## YHBr2 (space group P63/mmc), +2.4% biaxial strain in the (0001) plane
rVV10 results
calculated band gap: 3.25 eV